formula; symmetry; system; method; remark; result
PbAu2S3; Cc; ε_[010] = +1%, uniaxial; optB86b-vdW; -; mean electron effective mass 0.35 electron masses
Sn3Sb2; Pn-3m; (001)-plane biaxial strain: +2%, cell clamped out of plane; PBEsol; -; "mean distance to the nearest neighbour 3.097 Å; shortest distance from Sb to its first shell of neighbours 3.097 Å; longest distance from Sb to its first shell of neighbours 3.097 Å"
Ga2InN3; I-4m2; ε_[001] = +1%, uniaxial; PBEsol; -; lowest optical phonon at the zone centre (negative if imaginary) 120.4 cm⁻¹
Pt2Co3Fe3; Pmmm; -; vdW-DF-cx; doubtful: it includes the strain energy of another functional's geometry; formation energy -0.08 eV per atom
Ti2Si3C5; R3m; -2.4% (0001) biaxial strain; r²SCAN; -; strain normal to the (0001) plane 1.157 %
FeMgO2; C2/m; -; PBE; not the ground state; largest spin moment on one atom 3.321 μB
TiTa3C4; Cmmm; -; PBE; -; density of states within about 0.2 eV of the Fermi level 0.314 states/eV per atom
NiPtPdMn; Pmmm; -; PBEsol; -; "density of states within about 0.2 eV of the Fermi level 0.943 states/eV per atom; spin polarisation near the Fermi level -2.48 %; largest spin moment on one atom 3.600 μB"
BiSbTe3; Immm; -; PBEsol; -; formation energy -0.04 eV per atom
VGaCSi; P3m1; -; PBE; -; formation energy 0.58 eV per atom
AlGaB2N4; Cm; ε_[001] = -3%, uniaxial; PBEsol; -; "energy relative to the unstrained cell 11.53 meV/atom; uniaxial stress, positive in tension -14.63 GPa"
Mo2CrTi3N6; P-6; +0.75% (0001) biaxial strain; PBEsol; -; "lattice constant a 5.037 Å; lattice constant c 5.512 Å; density 6.464 g/cm³; mean distance to the nearest neighbour 1.996 Å; shortest distance from Cr to its first shell of neighbours 2.045 Å; longest distance from Cr to its first shell of neighbours 2.045 Å"